RPBE//r2SCAN+rVV10 gives the reaction GeH3SiH3(g) → GeH3* + SiH3* (dissociative adsorption) at two bonded surface atoms (bare Si and bare Si) on otherwise H-covered Si(110) (1.25 nm² cell) (remark: r2SCAN+rVV10 missed its lab check on barriers; a lower path may exist) an energy barrier relative to the adsorbed reactants of 0.70 eV, an energy of the activated complex with the isolated reactants taken as zero of 0.84 eV, a reverse barrier height of 2.33 eV and an overall E_a (max. rise from any state to a later state) of 0.84 eV.
HSE06-D3(BJ)//r2SCAN+rVV10 gives the reaction O-AlCl2* + OH → O-AlCl(OH)* + Cl (ligand's substitution by a radical; following O-H* + AlCl3 → O-AlCl2* + HCl; the grafted Al is bonded to one O and one OH of the surface) on α-cristobalite SiO2(101) with a single-silanol density of 4.9 nm⁻² (1.63 nm² surface cell) (remark: not checked against measurements; an electron probably moves on adsorption; the surface has already gained unpaired spins) an energy barrier relative to the adsorbed reactants of 0.28 eV and an effective barrier with desorption included (largest climb from any state to a later one along the reaction path) of 0.44 eV.